Computed values

| compound | space group | method | formation energy [eV per atom] |
|---|---|---|---|
| Ta2BP | P63/mmc | DFT (LDA) | -0.90 |
| Ta2NbC2Si | I4mm | DFT (r2SCAN) | -0.40 |
| InGaAlBN4 | I-4 | PET-OMAD-S (machine-learned potential) | -0.63 |
| Li2AuCu3 | P4/mmm | hybrid DFT (HSE06) | -0.05 |